DFT results

[r²SCAN] TaNb2O3 in No. 189: square root of the Fermi-surface average of v_F² = 3.90 10⁵ m/s
[r²SCAN] Th2Al2C3 in Pnnm: square root of the Fermi-surface average of v_F² = 1.67 10⁵ m/s
[r²SCAN] MgRuB2 in Pnma: square root of the Fermi-surface average of v_F² = 3.17 10⁵ m/s
[r²SCAN] YRhGe2 in No. 71: square root of the Fermi-surface average of v_F² = 5.49 10⁵ m/s
[r²SCAN] La3Ru2Ge3 in Cmcm: square root of the Fermi-surface average of v_F² = 2.09 10⁵ m/s
[r²SCAN] ScCuGe in P-62m: square root of the Fermi-surface average of v_F² = 3.75 10⁵ m/s, plasma frequency anisotropy ω_p,max/ω_p,min = 1.65
[r²SCAN] Zr14CoNi2Cu17 in P1: square root of the Fermi-surface average of v_F² = 1.18 10⁵ m/s
[r²SCAN] Zr13Ni3Cu17Al in P1: square root of the Fermi-surface average of v_F² = 1.30 10⁵ m/s